Computed values

* 3C-SiC (F-43m), Cr on C's site: HSE nearest-neighbor Cr-C distance (charge state +3) 2.11 angstrom, off-centre displacement of the Cr atom at charge +3 1.39 angstrom, nearest-neighbor Cr-C distance (charge state +2) 2.02 angstrom, off-centre displacement of the Cr atom at charge +2 1.51 angstrom, nearest-neighbor Cr-C distance (charge state +1) 2.13 angstrom, off-centre displacement of the Cr atom at charge +1 1.36 angstrom